First-principles data

vacancy of Se in free-standing monolayer WSe2 (2H) under 2% biaxial compression / r2SCAN+rVV10 + spin-orbit coupling (remark: such values missed their lab check) / transition level above valence band (0/-1) 1.35 eV / transition level below conduction band (0/-1) 0.07 eV / transition level relative to the vacuum level (0/-1) -3.67 eV
tetragonal BaTiO3 (P4mm), Cu on Ba's site / r2SCAN with HSE06 band edges (remark: the perfect host is probably unstable at 0 K; less sure for a partly filled d or f shell; the host's gap is unsure; this method missed its lab check) / transition level above valence band (+1/0) 1.40 eV / transition level below conduction band (+1/0) 1.91 eV / transition level above valence band (0/-1) 2.61 eV / transition level below conduction band (0/-1) 0.70 eV
zincblende cadmium telluride, Cu atom occupying a Cd lattice site / DD-RSH-CAM (remark: spin-orbit coupling matters here, and is left out; less sure for a partly filled d or f shell; this method missed its lab check) / transition level above valence band (0/-1) 0.76 eV / transition level below conduction band (0/-1) 1.21 eV [lab value: CdTe (F-43m): defect level above the valence band 147 meV, or 0.147 eV (for Cu, acceptor, substitutional, photoluminescence), defect level above the valence band 0.15 eV (for Cu, acceptor, photoluminescence)]
wurtzite GaN (P63mc), Pt on Ga's site / DD-RSH-CAM (remark: spin-orbit coupling matters here, and is left out; less sure for a partly filled d or f shell; a charge may not be stable) / transition level above valence band (+3/+2) 0.16 eV / transition level below conduction band (+3/+2) 3.48 eV / transition level above valence band (-1/-2) 3.48 eV / transition level below conduction band (-1/-2) 0.16 eV
substitutional N on the O site in amorphous In-Ga-O (In:Ga = 1:5), O site, originally CN = 3 with r(O–Ga) = 1.82, 1.85 Å and r(O–In) = 2.13 Å / HSE06 (remark: a learned potential made the glass; not checked against measurements, and a related check on crystals missed; one site in one model) / transition level above valence band (+1/-1) 1.72 eV
O on Se's site beside a vacancy of Se in the same plane in free-standing monolayer 2H-MoSe2 / dielectric-dependent range-separated hybrid r2SCAN (remark: such values missed their lab check) / transition level above valence band (0/-1) 1.70 eV / transition level below conduction band (0/-1) 0.73 eV / transition level relative to the vacuum level (0/-1) -4.28 eV
β-gallia, complex formed by the O self-interstitial and the H interstitial, global-minimum configuration found for each charge state / HSE06 (remark: not checked against measurements) / transition level above valence band (+1/-1) 2.55 eV / pressure coefficient of the transition level's height above the valence band (+1/-1) 16 meV/GPa / pressure coefficient of the transition level's depth below the conduction band (+1/-1) 30 meV/GPa
Sn vacancy in freestanding monolayer 1T-SnSe2 / rev-vdW-DF2 (remark: its spin or shape changed in this method; such values missed their lab check) / transition level above valence band (-1/-2) 1.49 eV / transition level below conduction band (-1/-2) -0.77 eV / transition level relative to the vacuum level (-1/-2) -4.69 eV
wurtzite ZnO (P63mc), As on O's site, in its lowest form at each charge / r2SCAN (remark: not checked against measurements) / transition level above valence band (+1/0) 0.55 eV / pressure coefficient of the transition level's height above the valence band (+1/0) -10 meV/GPa / pressure coefficient of the transition level's depth below the conduction band (+1/0) 20 meV/GPa
monoclinic hafnium dioxide (P2_1/c), complex formed by an O vacancy defect and a Nb atom occupying a Hf lattice site, O site in a shell of 4 Hf, mean radius 2.20 Å, charge states 0 and -1 with net moments of 1 μB and 2 μB respectively / DD-r2SCAN / transition level above valence band (0/-1) 4.99 eV / transition level below conduction band (0/-1) 1.59 eV
sapphire (aluminium oxide), La atom occupying an Al lattice site / DD-RSH-CAM (remark: less sure for a partly filled d or f shell; a charge may not be stable; the host's gap may be too wide) / transition level above valence band (+2/+1) 1.83 eV / transition level below conduction band (+2/+1) 8.15 eV / transition level above valence band (+1/0) 1.96 eV / transition level below conduction band (+1/0) 8.02 eV
a vacancy of S beside a vacancy of S in the same plane in free-standing monolayer GeS (puckered) / r2SCAN+rVV10 (remark: such values missed their lab check) / transition level above valence band (+2/+1) -0.60 eV / transition level below conduction band (+2/+1) 2.58 eV / transition level relative to the vacuum level (+2/+1) -5.94 eV
magnesia (Fm-3m), As atom occupying a Mg lattice site / G₀W₀@r2SCAN + r2SCAN relaxation energies (remark: a charge may not be stable; the host's gap may be too narrow; not converged with the cell's size; not checked against measurements) / transition level above valence band (0/-1) 6.45 eV / transition level above valence band (-1/-2) 6.74 eV
ordered PbZr0.5Ti0.5O3 (R3m), W atom occupying a Pb lattice site, 3a site, CN = 9 (O), d_avg = 2.77 Å / r2SCAN with HSE06 band edges (remark: spin-orbit coupling matters here, and is left out; less sure for a partly filled d or f shell; the carriers may be the host's own; a charge may not be stable; the host's gap is unsure) / transition level above valence band (-2/-4) 3.36 eV / transition level below conduction band (-2/-4) 0.52 eV
CaF2 (Fm-3m), vacancy of Ca next to a vacancy of F, in its lowest form at each charge / HSE06 (remark: not checked against measurements) / transition level above valence band (0/-1) 1.45 eV / pressure coefficient of the transition level's height above the valence band (0/-1) 29 meV/GPa / pressure coefficient of the transition level's depth below the conduction band (0/-1) 47 meV/GPa
anosovite-type tantalum(V) nitride, Ga atom occupying a Ta lattice site, 8f position, CN = 6 (N), average neighbour distance 2.09 Å / DD-RSH-CAM / transition level above valence band (+2/+1) 1.07 eV / transition level below conduction band (+2/+1) 1.23 eV